DFT results

Within SCAN+rVV10, a Bi_Nb center (site 2 of 2) in calcium niobium oxide Ca2Nb3O8 in C2/m (1 out of 6) (remark: doubtful: the average over energy may be far from the value at the Fermi level itself, and can even change the other way) is found to have a mean density of states in a window of roughly ±0.4 eV centred on EF of 0.220 states/eV per atom.